Al2ZnTe3Se (P1, triclinic) / r2SCAN+rVV10 / electron density of states mass 0.25 m_e / effective density of conduction states at 300 K 3.1e+18 per cm³ / distance to the next conduction band 0.99 eV / hole mass 0.64 m_e / hole density of states mass 1.9 m_e / effective density of valence states at 300 K 6.8e+19 per cm³